Formula & Symmetry & Case & Functional & Remark & Result \\
\hline
monoclinic HfO$_{2}$ & - & Pd substituting for Hf, charge -3, spin 1/2, about C1 symmetry, nucleus: O with 3 Hf at 2.05 to 2.17 Å and 1 Pd at 2.12 Å, 2.12 Å from the atom with the most spin & r²SCAN on HSE06 geometries & - & ¹⁷O quadrupole coupling constant -0.94 MHz; net spin within the atom's Voronoi cell 0.039 electrons \\
amorphous In-Zn oxide (In:Zn = 5:1) & - & O atom (of a hydroxyl; neighbours In at 2.17 Å (which has 5 O), In at 2.30 Å (5 O), In at 2.36 Å (5 O); H at 0.970 Å; 0.97 Å from the defect) at two interstitial H from a split H2 (charge 0; as one H on metal and a hydroxyl; the metals nearest to either H are In at 1.8 Å, Zn at 2.3 Å, Zn at 2.4 Å, In at 2.8 Å and In at 2.8 Å) & HSE06 on r²SCAN geometries & such values missed their lab check; a learned potential made the glass & ¹⁷O C_Q -6.31 MHz; asymmetry parameter η of the electric field gradient tensor 0.22 \\
monoclinic ZrO$_{2}$($\bar{1}$11) hydroxylated to 4.5 bridged OH groups/nm² & - & F atom (bonded to S, and to Zr of the surface) of intact adsorbed SF6, coverage 0.75 per nm² & r²SCAN ΔSCF on r²SCAN+rVV10 geometries & not checked against measurements; less sure, as electrons probably drifted into a level that the hole pulls down & E$_{B}$(F 1s) − E$_{B}$(F 1s, F bonded to S in SF$_{6}$ gas) -1.16 eV; final-state term of ΔBE(F 1s) vs. gas-phase SF$_{6}$ (reference F bonded to S) -1.62 eV \\
amorphous indium gallium zinc oxide with an atomic ratio of In:Ga:Zn = 5:1:3 & - & O atom (bonded to 2 In and 2 Zn; 2.65 Å from the defect) at interstitial H (charge -1; as H on metal; nearest metals In at 2.0 Å, In at 2.0 Å, Zn at 2.6 Å, Zn at 3.0 Å and Ga at 3.2 Å) & r2SCAN meta-GGA & not checked against measurements; a learned potential made the glass; usually not the lowest form at this charge; without the cell's charged background, about 0.2 eV higher per unit of positive charge; with the core hole its sign may differ & initial-state contribution to the O 1s binding energy shift from the average over O atoms in the defect-free film 0.44 eV; initial-state O 1s core-level shift (CLS) from the same atom's binding energy in the pristine structure -0.18 eV \\
4H-SiC & P6$_{3}$mc & complex of Cl substituting for C and vanadium substituting for Si, 4H polytype, charge -1, spin 3/2, on the hexagonal site of C and the hexagonal site of Si, about Cs symmetry, nucleus: C with 4 Si at 1.87 to 1.89 Å, 3.3 Å from the atom with the most spin & PBEsol on HSE06 geometries & - & ¹³C Fermi contact term a 5.97 MHz; b(¹³C) (where A∥ = a + 2b) 1.07 MHz; net spin within the atom's Voronoi cell 0.031 electrons \\
ordered In$_{0.5}$Ga$_{0.5}$As & - & As knock-on, CuAu-ordered zinc blende structure, bonded to 2 Ga and 2 In, 144-atom cell at 0 K, kicked along [1 -0.47 -0.69], 56° from pointing at a bonded neighbour, on a line that passes 1.2 Å from the In atom 4.8 Å ahead, one trajectory after a recoil of 13.1 eV & r²SCAN molecular dynamics & - & final N$_{vac}$(As) 1; final N$_{vac}$(Ga) 0.00; final N$_{vac}$(In) 0.00; final count of defect atoms (interstitials + shifted atoms + antisites) 1; like-atom replacement count 0.00; final distance of the primary recoil atom from its original lattice site 5.7 Å \\
non-crystalline Ga-Zn oxide of metal composition Ga:Zn = 1:5 & - & Zn atom (bonded to 4 O; 3.04 Å from the defect) at interstitial H (charge -1; as a hydroxyl; nearest metals Zn at 2.3 Å, Zn at 2.5 Å, Zn at 2.8 Å, Zn at 3.0 Å and Zn at 3.4 Å) & r2SCAN meta-GGA & not checked against measurements; a learned potential made the glass; metals trap two of the electrons, and in HSE06 such forms are almost never as stable as charge +1; includes a lasting rearrangement of the glass; without the cell's charged background, about 0.2 eV higher per unit of positive charge; with the core hole its sign may differ & initial-state contribution to the Zn 1s binding energy shift from the average over Zn atoms in the defect-free film -0.32 eV; initial-state Zn 1s core-level shift (CLS) from the same atom's binding energy in the pristine structure -0.05 eV \\
cleavage of SiH$_{2}$I$_{2}$* into SiHI$_{2}$* and H* on CoSi(100) with Co/Si termination and 1.9 preadsorbed Cp per nm² & - & 1.56 nm² cell & rev-vdW-DF2 & not checked against measurements; it may split as it lands & surface reaction energy ΔE, each adsorbate in its own cell -0.04 eV \\
α-quartz SiO2 & P3221 & Al on Si's site next to Sn on Si's site, charge +1, spin 1, about C1 symmetry, nucleus: Al with 4 O at 1.67 to 1.81 Å, part of the defect, 1.81 Å from the atom with the most spin & HSE06 hybrid DFT & HSE06, which gave the structure, may spread the hole too far; the isotropic part lacks core polarization & aluminum-27 A-tensor principal value closest to zero -27.0 MHz; intermediate-magnitude principal component of A(²⁷Al) -27.4 MHz; largest-magnitude principal component of A(²⁷Al) -29.5 MHz \\
bcc Mo Σ3(110) twist GB with Ru solute & - & 1.19 solute atoms per nm² & RPBE & the same calculation in r2SCAN missed its lab check & lowest segregation energy E$_{seg}$,min with respect to the most stable solute site in bulk Mo (negative if bound) -0.39 eV \\
single Sc_Al defect 1.1 Å beneath the Al-terminated Al$_{3}$Ta(110) surface & - & - & rev-vdW-DF2 & this method missed its lab check on pure metals & reaction energy ΔE for host + Sc(s) → Sc-substituted host + Al(s) 0.48 eV; segregation energy E$_{seg}$ with respect to the same type of site at a depth of 4.0 Å (negative if this site is favoured) -0.11 eV \\
interstitial O near the interface of amorphous HfO2 on amorphous In2O3 & - & 1.7 Å into the amorphous HfO2 from interface 2, bonded to 2 In + 1 O at charge +2, bonded to 2 Hf + 1 In at charge -2 & r2SCAN meta-GGA & one site in one model; not converged with the cell's size; its depth differs with its charge; the same calculation in HSE06 missed its lab check & +2/0 trap level above the valence band edge of amorphous In$_{2}$O$_{3}$ 0.74 eV \\